Calculated properties

Na2TlBiI3Br3 (P1); PBEsol+D3(BJ) (remark: doubtful: it includes the strain energy of another functional's geometry); E$_{mix}$ (ref. Na$_2$TlBiI$_6$ and Na$_2$TlBiBr$_6$, both R3) 11.17 meV atom⁻¹
Na2TlBiI4Br2 (P1); r2SCAN+D4 (remark: doubtful: it includes the strain energy of another functional's geometry); E$_{mix}$ (ref. Na$_2$TlBiI$_6$ and Na$_2$TlBiBr$_6$, both R3) 7.312 meV atom⁻¹